Calculated properties

r2SCAN gives In$_{8}$CuAuNi$_{2}$ (P422, no. 89) (under +1.5% shear between [001] and [110]) a mean distance to the nearest neighbour of 2.696 Å, a shortest distance from Cu to its first shell of neighbours of 2.655 Å and a longest distance from Cu to its first shell of neighbours of 2.949 Å.

PBEsol predicts that GaCuSi$_{2}$O$_{6}$ (R3, no. 146) has a lowest optical phonon at the zone centre (negative if imaginary) of 101.7 cm⁻¹.

DD-r²SCANH gives C$_{4}$H$_{4}$FN$_{3}$O (P2$_{1}$/c, no. 14) (under an applied pressure of 2 GPa) a computed smallest direct gap of 6.119 eV.

SevenNet-0 (machine-learned potential) gives Zn3Mn3Se2Te4 (P3m1) a lowest optical phonon at the zone centre (negative if imaginary) of 21.16 cm⁻¹.

r2SCAN predicts that Pt$_{8}$La$_{2}$P (Amm2, no. 38) (+2.4% strain applied along the [100] axis) has a lattice constant a of 4.383 Å, a lattice constant b of 17.45 Å, a lattice constant c of 5.408 Å, a density of 15.01 g/cm³, a mean distance to the nearest neighbour of 2.573 Å and a shortest distance from P to its first shell of neighbours of 2.223 Å.

PBEsol gives HgZn4S2Te3 (R3m) a lowest optical phonon at the zone centre (negative if imaginary) of 19.17 cm⁻¹.

HSE06 gives CdSiSe (P3m1, no. 156) (under an applied pressure of 1 GPa) a computed band gap of 0.00 eV.

PBEsol predicts that Sn5C4O (R-3m) has a volume of 13.8 Å³ per atom.

HSE06 gives Sc$_{4}$SrBaO$_{8}$ (P$\bar{3}$1m, no. 162) a formation energy of -3.36 eV per atom.

EAM (force field) gives AlAg$_{3}$Co$_{4}$ (Cm, no. 8) a volume of 14.1 Å³ per atom.

r2SCAN predicts that PbZn4S3Se2 (R3m) has a hole mass (harmonic mean over directions) of 0.494 m_e.

r²SCAN+D3(BJ) predicts that S (R$\bar{3}$m, no. 166) has a density of 2.389 g/cm³, a mean distance to the nearest neighbour of 1.900 Å, a lattice constant c of 4.874 Å and a mean distance from the S site to its first shell of neighbours of 1.900 Å. When S (Fddd) is measured, the density is 2.05 g/cm³ (298 K, average of listed range).

HSE06 predicts that Ta3CrAl2C2 (P3m1) (+2% biaxial strain in the (0001) plane) has a volume of 13.7 Å³ per atom.

PBE+U gives RuFe$_{2}$Co$_{3}$O$_{8}$ (Cm, no. 8) a magnetic moment of 0.07 μB per atom.

r2SCAN gives Cd4SSe3 (P4/mmm) (remark: doubtful: it includes the strain energy of another functional's geometry) a formation energy of -0.65 eV per atom.

r²SCAN+rVV10 gives Ni$_{12}$Ta$_{2}$Si$_{7}$ (P$\bar{3}$, no. 147) a formation energy of -0.51 eV per atom.

SevenNet-l3i5 (machine-learned potential) predicts that GaNaPH (P6$_{3}$mc, no. 186) has a formation energy of -0.36 eV per atom.

SevenNet-0 (machine-learned potential) predicts that Cd$_{2}$B$_{2}$SiO$_{7}$ (P$\bar{4}$2$_{1}$m, no. 113) has a shear modulus (Hill average) of 61.01 GPa, a Young's modulus (Hill average) of 161.4 GPa, an elastic constant C11 of 277.9 GPa, an elastic constant C12 of 117.2 GPa, an elastic constant C13 of 88.98 GPa and an elastic constant C33 of 233.6 GPa.

HSE06 predicts that TaBa$_{2}$GeO$_{6}$ (P4/mmm, no. 123) (in the Ba$_{2}$TaSnO$_{6}$ lattice) has a bulk modulus of 84 GPa.

r2SCAN gives Hg$_{2}$Cd$_{2}$SSe$_{3}$ (P3m1, no. 156) a volume of 28.4 Å³ per atom.

r2SCAN gives HfBi$_{2}$BaO$_{6}$ (R3, no. 146) a volume of 16.2 Å³ per atom.

PBEsol+DMFT predicts that RhTlS$_{2}$ (R3m, no. 160) has a largest lasting moment of a d shell in the paramagnet of 0.011 μB and a largest instantaneous moment of a d shell of 1.173 μB.

HSE06 predicts that Fe6AlSnC2 (P4/mmm) (P4/mmm order with 33% unlike pairs) has a computed band gap of 0.00 eV.

HISS predicts that Sn4C2TeSe (P-6m2) (at 3 GPa) has a density of states within about 0.2 eV of the Fermi level of 0.266 states/eV per atom.

N12 predicts that GeSe (F$\bar{4}$3m, no. 216) (under an applied pressure of 2 GPa) has a computed band gap of 0.00 eV. Measurements on GeSe (orthorhombic, Pnma) at ambient pressure find a band gap of 1.16 eV.

PET-OMAD-S (machine-learned potential) gives Pt$_{2}$RhRu$_{5}$ (P3m1, no. 156) (+0.75% strain applied along the [11$\bar{2}$0] axis) an energy relative to the unstrained cell of 1.004 meV/atom and a uniaxial stress, positive in tension of 3.057 GPa.

HSE06 predicts that CeLi$_{2}$N$_{2}$ (P$\bar{3}$m1, no. 164) has a computed band gap of 2.72 eV.

SevenNet-0 (machine-learned potential) predicts that NiGe$_{4}$ (P3$_{1}$21, no. 152) (remark: without LO-TO splitting) has a highest zone-center phonon of 214 cm⁻¹.

HSE06 predicts that CaZn (Pnma) has a computed band gap of 0.00 eV.

CHGNet 0.3.0 (machine-learned potential) predicts that BaCoNi3O8 (R-3m) has a lowest optical phonon at the zone centre (negative if imaginary) of 51.29 cm⁻¹.

PBEsol predicts that AlKSiO$_{4}$ (I$\bar{4}$, no. 82) (under biaxial strain of -0.5% in the (001) plane) has an electron effective mass of 0.50 electron masses.

EAM (force field) predicts that Cu$_{4}$Ag$_{3}$Pt (Pmm2, no. 25) (under biaxial strain of +0.75% in the (010) plane) has an energy relative to the unstrained cell of 0.481 meV/atom and a mean in-plane stress, positive in tension of 0.698 GPa.